Simulation summary

| Formula | Case | Method | Remark | Result |
|---|---|---|---|---|
| elementary step H₂O* → OH* + H* over Ru(101̄5) in the presence of 1.8 adsorbed PhEt molecules per nm² | 1.69 nm² cell, PhEt: ethylbenzene | harmonic transition-state theory on RPBE//rev-vdW-DF2 | - | log10 of the forward rate constant in s⁻¹ (200 °C) 8.7; log10 of the forward rate constant in s⁻¹ (300 °C) 9.4; log10 of the forward rate constant in s⁻¹ (400 °C) 9.9; log10 of the backward rate constant in s⁻¹ (300 °C, per site at unit coverages) 2.8 |
| the reaction Rh(CH2CHCHCH2)(Cp)* → Rh(CH2CHCHCH2)* + (Cp)* on Rh(211) precovered with 7.3 CO per nm² | 1.78 nm² cell | harmonic transition-state theory on RPBE//rev-vdW-DF2 | DFT didn't follow the whole path; may be too fast, as any rise to the separated fragments isn't counted | log10 of the forward rate constant in s⁻¹ (200 °C) -7.4; log10 of the forward rate constant in s⁻¹ (300 °C) -3.8; log10 of the forward rate constant in s⁻¹ (400 °C) -1.3; log10 of the reaction probability per collision from the gas (300 °C, if the layer doesn't block it) -22.4 |
| surface reaction IrF₃_ads → IrF₂_ads + F_ads on single-crystal Ir(100) | - | harmonic transition-state theory on r2SCAN+rVV10//rev-vdW-DF2 | the same calculation in rev-vdW-DF2 missed its lab check on barriers; further bonds break past the saddle | log10 of the forward rate constant in s⁻¹ (200 °C) 8.6; log10 of the forward rate constant in s⁻¹ (300 °C) 9.5; log10 of the forward rate constant in s⁻¹ (400 °C) 10.1; log10 of the backward rate constant in s⁻¹ (300 °C, per site at unit coverages) 4.7 |
| the reaction cyclo[C(CH2CH3)(SiCl2)CHCHCHCH]* → (EtCp)* + SiCl2* on Ni/Si-terminated NiSi(010) (axes b < a < c) | - | harmonic transition-state theory on RPBE//rev-vdW-DF2 | may include a sideways shift of the top layer, which this method favours | log10 of the forward rate constant in s⁻¹ (200 °C) 2.1; log10 of the forward rate constant in s⁻¹ (300 °C) 4.0; log10 of the forward rate constant in s⁻¹ (400 °C) 5.4; log10 of the backward rate constant in s⁻¹ (300 °C, per site at unit coverages) 0.8 |
| bond-breaking step SiH₄* → SiH₃* + H* on fluorine-precovered molybdenum (321), 10.8 F nm⁻² | 1.11 nm² of surface per periodic cell | harmonic transition-state theory on r2SCAN+rVV10//rev-vdW-DF2 | the same calculation in rev-vdW-DF2 missed its lab check on clean surfaces' barriers; the layer rearranges into a higher form than its reference, and a lower one may exist; an adsorbed state may be short-lived; it may split as it lands; the saddle has no imaginary mode on a rigid slab | log10 of the forward rate constant in s⁻¹ (200 °C) 10.7; log10 of the forward rate constant in s⁻¹ (300 °C) 11.1; log10 of the forward rate constant in s⁻¹ (400 °C) 11.3 |
| the reaction Al(iPr-amd)I2* → Al(iPr-amd)I* + I* on Al/Cu-terminated θ-CuAl2(101) | iPr-amd: N,N'-diisopropylacetamidinate | harmonic transition-state theory on RPBE//rev-vdW-DF2 | the reactant is unbound in this method, so this means little | log10 of the forward rate constant in s⁻¹ (200 °C) 13.0; log10 of the forward rate constant in s⁻¹ (300 °C) 13.1; log10 of the forward rate constant in s⁻¹ (400 °C) 13.1 |
| dissociation step AlH(CH₃)₂(a) → AlH(CH₃)(a) + CH₃(a) on the Al-terminated RuAl(100) slab with extra Al preadsorbed at an areal density of 14.9 nm⁻² | 1.07 nm² of surface per periodic cell | harmonic transition-state theory on rev-vdW-DF2 | this method missed its lab check on clean surfaces' barriers; the barrier may be too high, as the path starts above the reactants' lowest state; the layer is metastable; further bonds break past the saddle | log10 of the forward rate constant in s⁻¹ (200 °C) 7.0; log10 of the forward rate constant in s⁻¹ (300 °C) 7.8; log10 of the forward rate constant in s⁻¹ (400 °C) 8.4; log10 of the backward rate constant in s⁻¹ (300 °C, per site at unit coverages) 7.0; log10 of the reaction probability per collision from the gas (300 °C) 0.0 |
| *AlH(CH₃)₂ → *AlH(CH₃) + *CH₃ on IrAl(110) (Al/Ir-terminated, Ir precoverage 15.6 nm⁻²) | 1.02 nm² of surface per periodic cell | harmonic transition-state theory on optB88-vdW//rev-vdW-DF2 | the same calculation in rev-vdW-DF2 missed its lab check on clean surfaces' barriers; a bond is so stretched that an adsorbate may be little more than its pieces; a pose with a barely broken bond is lower; an adsorbed state may be short-lived; it may split as it lands; further bonds break past the saddle | log10 of the forward rate constant in s⁻¹ (200 °C) 8.7; log10 of the forward rate constant in s⁻¹ (300 °C) 9.4; log10 of the forward rate constant in s⁻¹ (400 °C) 9.9 |